Computed values

According to DFT-r2SCAN, a (100)-oriented surface of ZnPt3Ti2 [C2/m] (4.1 Å film) has a specific surface energy of 1.87 J/m^2. According to MACE-MPA-0 (machine-learned potential), a (11-20)-oriented surface of ordered SrZnGe0.5Sn0.5 [P-6m2] (8.9 Å film) has a specific surface energy of 0.76 J/m^2. According to DFT-r2SCAN, the (001) surface of Pb2O3 [Pnma] (11.7 Å film) (remark: doubtful: the cells may differ in a second way, such as a distortion that only some of them made, so their differences needn't come from the stated change) has a specific surface energy of 0.65 J/m^2. At the DFT-PBEsol level, a (110)-oriented surface of La2OSe2 [Cmc21] (16.1 Å film) shows a specific surface energy of 0.92 J/m^2. At the DFT-PBEsol level, a (11-20)-oriented surface of TlLiKSb [R3m] (4.7 Å film) shows a specific surface energy of 0.34 J/m^2. According to DFT-PBEsol, a (110)-oriented surface of Mn2NbZr [P4/mmm] (6.5 Å film) has a specific surface energy of 2.43 J/m^2. According to r²SCAN+D3(BJ), a (110)-oriented surface of Zr3Sr2O8 [C2/m] (11.2 Å film) has a specific surface energy of 1.22 J/m^2. At the DFT-r2SCAN level, a (11-20)-oriented surface of NiAs-type niobium monosulfide [P63/mmc] (9.8 Å film) shows a specific surface energy of 1.13 J/m^2. At the DFT-PBEsol level, a (10-10)-oriented surface of IrLa [P63/mmc] (15.4 Å film) shows a specific surface energy of 1.04 J/m^2. According to WC, a (110)-oriented surface of PdCoV2 [P4/mmm] (3.7 Å film) (remark: doubtful: it includes the strain energy of another functional's geometry) has a specific surface energy of 2.75 J/m^2. According to SevenNet-l3i5+D3(BJ) (machine-learned potential), a (100)-oriented surface of NiMg4O5 [C2/m] (4.3 Å film) has a specific surface energy of 3.43 J/m^2. According to DFT-PBEsol, a (101)-oriented surface of iron disilicide [P4/mmm] (11.9 Å film) has a specific surface energy of 1.83 J/m^2. At the DFT-r2SCAN level, a (11-20)-oriented surface of NiPt2Ti3Si3 [P3m1] (6.1 Å film) shows a specific surface energy of 2.33 J/m^2. At the DFT (LDA) level, the (001) surface of Sr2CrN3 [P-1] (18.1 Å film) (remark: doubtful: it includes the strain energy of another functional's geometry) shows a specific surface energy of 1.03 J/m^2. At the DFT-r2SCAN level, the (100) surface of LaPdZnGa2 [I-4m2] (8.7 Å film) shows a specific surface energy of 1.19 J/m^2. According to DFT-HSE06, a (11-20)-oriented surface of CdCaPH [P63mc] (4.2 Å film) has a specific surface energy of 0.64 J/m^2. At the OFR2 level, the (001) surface of ZnTa2O6 [P42/mnm] (13.7 Å film) (remark: doubtful: it includes the strain energy of another functional's geometry) shows a specific surface energy of 2.12 J/m^2. At the MACE-MPA-0 (machine-learned potential) level, a (010)-oriented surface of Au4BaAs2 [C2/m] (13.2 Å film) shows a specific surface energy of 0.55 J/m^2. According to r²SCAN+SOC, a (10-10)-oriented surface of InRh2Ba [R-3m] (5.3 Å film) (remark: doubtful: it includes the strain energy of another functional's geometry) has a specific surface energy of 0.80 J/m^2. At the PET-OMat-S (machine-learned potential) level, the (10-10) surface of Sc2ZrN3 [P-3m1] (5.5 Å film) shows a specific surface energy of 2.45 J/m^2. At the DFT (LDA) level, the (10-10) surface of MgSc2N [P63/mmc] (13.9 Å film) (remark: doubtful: it includes the strain energy of another functional's geometry) shows a specific surface energy of 1.59 J/m^2. According to DFT-r2SCAN, a (110)-oriented surface of PdRhSc2 [P4/mmm] (4.5 Å film) has a specific surface energy of 1.39 J/m^2. At the DFT-r2SCAN level, a (100)-oriented surface of Sn2PbTe3 [Immm] (4.5 Å film) shows a specific surface energy of 0.17 J/m^2. According to DFT-PBEsol, the (100) surface of CaAg2Ga [Pnma] (3.9 Å film) has a specific surface energy of 0.96 J/m^2.